Calculated properties

| Compound | Space group | Case | Theory | Remark | Surface formation energy [J/m2] |
|---|---|---|---|---|---|
| hexagonal La<sub>3</sub>FeAl<sub>3</sub>Si<sub>2</sub> | P-62m | (10-10) face, film thickness 18.3 Å | HISS | doubtful: it includes the strain energy of another functional's geometry | 1.13 |
| tetragonal Ta<sub>4</sub>VMn<sub>5</sub> | P4/mmm | (101) face, film thickness 11.7 Å | hybrid DFT (HSE06) | doubtful: it includes the strain energy of another functional's geometry | 3.91 |
| Au3GeSb | P-1 | (010) surface, 12.4 Å film | MACE-MPA-0 (machine-learned potential) | doubtful | 0.26 |
| triclinic Ni<sub>2</sub>SeTe<sub>2</sub> | P-1 | (001) face, film thickness 19.9 Å | DFT (r2SCAN) | - | 0.21 |
| Hf2ZrCN2 | Immm | (001) surface, 9.7 Å film | DFT (r2SCAN) | - | 2.89 |
| orthorhombic Cd<sub>2</sub>Zn<sub>3</sub>S<sub>2</sub>Se<sub>3</sub> | Imm2 | (100) face, film thickness 8.0 Å | r2SCAN+SOC | doubtful: it includes the strain energy of another functional's geometry | 0.40 |
| hexagonal HfNi<sub>3</sub>Ge<sub>2</sub> | P6<sub>3</sub>/mmc | (10-10) face, film thickness 10.5 Å | r2SCAN+rVV10 | doubtful: it includes the strain energy of another functional's geometry | 2.03 |
| triclinic Pt<sub>2</sub>Cu<sub>13</sub> | P-1 | (001) face, film thickness 10.9 Å | r2SCAN+SOC | doubtful: it includes the strain energy of another functional's geometry | 1.80 |
| tetragonal ordered Mg<sub>0.5</sub>Zn<sub>0.5</sub>O | P4/nmm | (100) face, film thickness 6.0 Å | DFT (r2SCAN) | - | 2.01 |
| orthorhombic Fr<sub>2</sub>Pd<sub>3</sub>Te<sub>4</sub> | Fmmm | (110) face, film thickness 6.0 Å | MS0 | doubtful: it includes the strain energy of another functional's geometry | 0.52 |
| trigonal CaScCu<sub>2</sub>Ge<sub>2</sub> | P-3m1 | (11-20) face, film thickness 6.3 Å | DFT (LDA) | doubtful: it includes the strain energy of another functional's geometry | 1.56 |
| tetragonal SrPdTe | I4<sub>1</sub>md | (110) face, film thickness 9.4 Å | PET-OMAD-S (machine-learned potential) | - | 0.57 |
| tetragonal Mg<sub>3</sub>RhCu<sub>2</sub> | P4/mmm | (110) face, film thickness 6.6 Å | hybrid DFT (HSE06) | doubtful: it includes the strain energy of another functional's geometry | 1.21 |
| Rh4Ni | I4/m | (101) surface, 9.4 Å film | HSEsol | doubtful: it includes the strain energy of another functional's geometry | 2.89 |
| Mn2Pt5Zn | Pbam | (100) surface, 8.1 Å film | hybrid DFT (HSE06) | doubtful: it includes the strain energy of another functional's geometry | 2.03 |
| Ba2IrO4 | I4/mmm | (100) surface, 10.0 Å film | hybrid DFT (HSE06) | doubtful: it includes the strain energy of another functional's geometry | 0.96 |